PBEsol predicts that a lone Cl ad-atom on Mo(100) has a distance to the nearest Mo atom (at the easiest hop's saddle) of 2.48 Å, a height above the clean surface's outermost atom (at the easiest hop's saddle) of 1.86 Å, a Bader charge (at the easiest hop's saddle) of -0.63 e and a magnitude of its Hirshfeld spin moment (at the easiest hop's saddle) of 0.00 μB.
r2SCAN+rVV10 gives a lone Co adatom on two epitaxial Mo monolayers strained to the in-plane lattice of the underlying Ru(0001) (remark: functionals disagree on its spin; the added element's arrangement is assumed) a distance to the nearest Mo atom (at its lowest site) of 2.43 Å, a height above the clean surface's outermost atom (at its lowest site) of 1.81 Å, a Bader charge (at its lowest site) of -0.13 e and a magnitude of its Hirshfeld spin moment (at its lowest site) of 2.04 μB.